{"formula": "HfPt", "sg": "Pnma", "xc": "r²SCAN", "electronic density of states N(EF) with SO coupling [per eV per atom]": 0.55, "SOC-corrected cohesive energy [eV/atom]": 6.79}
{"formula": "La2Cu2O5", "sg": "P-1", "xc": "r2SCAN+U", "mean Bader charge on lanthanum atoms [e]": 2.12, "mean Bader charge on copper atoms [e]": 1.13, "mean Bader charge on oxygen atoms [e]": -1.30}
{"formula": "MoB3", "sg": "R-3m", "xc": "r²SCAN", "second-order elastic constant C11 [GPa]": 626, "second-order elastic constant C12 [GPa]": 101, "second-order elastic constant C13 [GPa]": 162, "second-order elastic constant C33 [GPa]": 433, "second-order elastic constant C44 [GPa]": 256, "second-order elastic constant C14 [GPa]": 10.5}
{"formula": "Pt2In14Ga3O8F15", "sg": "R-3", "xc": "r²SCAN", "volume per atom [Å^3/atom]": 15.9}
{"formula": "CrRh4Ge2", "sg": "R-3m", "xc": "r²SCAN", "ΔHf [eV/atom]": -0.43}
{"formula": "Zr6Ru5Ir", "sg": "Immm", "xc": "r²SCAN", "colour parameter L*": 75, "a*": 3, "b*": 1, "C*ab": 3}
{"formula": "AgMg3Se4", "sg": "Pm-3m", "xc": "r²SCAN", "mean Bader charge on silver atoms [e]": 0.43, "mean Bader charge on magnesium atoms [e]": 1.69, "mean Bader charge on selenium atoms [e]": -1.37}
{"formula": "La4Pt7", "sg": "C222", "xc": "r²SCAN", "ħω_p (intraband, unscreened) [eV]": 2.44, "smallest principal Drude plasma energy ħω_p [eV]": 2.12, "lowest plasmon energy ħω_pl [eV]": 11.71, "solar absorptance αs (opaque) [%]": 51, "light transmittance τv of a 10 nm layer [%]": 30, "spectral width of the hyperbolic regime [eV]": 0.00}
{"formula": "Ti2Fe2RhIrAl2", "sg": "P-4m2", "xc": "r²SCAN", "Fe–Al nearest-neighbor distance [Å]": 2.57, "Ir–Al nearest-neighbor distance [Å]": 2.57, "Ti–Fe nearest-neighbor distance [Å]": 2.57, "Ti–Rh nearest-neighbor distance [Å]": 2.57}
{"formula": "Ca3NiGa3Ge2", "sg": "P-62m", "xc": "r²SCAN", "real part of the dielectric function at 633 nm": 5.1, "imaginary relative permittivity (2nk) at 633 nm": 29}
{"formula": "C6H5Cu2N5", "sg": "P2_1/c", "xc": "r2SCAN+rVV10", "N–H nearest-neighbor distance [Å]": 1.01, "C–H nearest-neighbor distance [Å]": 1.08, "C–N nearest-neighbor distance [Å]": 1.17, "Cu–N nearest-neighbor distance [Å]": 1.90}
{"formula": "YMnF5", "sg": "C2/c", "xc": "r2SCAN+U", "second-order elastic constant C11 [GPa]": 186, "second-order elastic constant C12 [GPa]": 39.6, "second-order elastic constant C13 [GPa]": 63.2, "second-order elastic constant C22 [GPa]": 136, "second-order elastic constant C23 [GPa]": 71.0, "second-order elastic constant C33 [GPa]": 126}
{"formula": "EuB6", "sg": "Pm-3m", "xc": "r²SCAN", "colour parameter L*": 56, "a*": -1, "b*": -10, "C*ab": 10}
{"formula": "K6OS2", "sg": "P2_1/c", "xc": "r2SCAN+rVV10", "mean Bader charge on potassium atoms [e]": 0.76, "mean Bader charge on oxygen atoms [e]": -1.48, "mean Bader charge on sulfur atoms [e]": -1.55}
{"formula": "Sr2MgPt4Al3", "sg": "P-4m2", "xc": "r²SCAN", "modulus of the magnesium nuclear quadrupole coupling e²Qq/h [MHz]": 5.27, "position of the highest-frequency peak in the magnesium NQR spectrum [MHz]": 1.58}
{"formula": "Sr2Au7Ga12", "sg": "P-3", "xc": "r²SCAN", "Vzz(Sr) [×10²¹ V/m²]": -3.36, "asymmetry parameter η of the Sr EFG tensor": 0.00, "modulus of the strontium nuclear quadrupole coupling e²Qq/h [MHz]": 24.7, "position of the highest-frequency peak in the strontium NQR spectrum [MHz]": 4.12}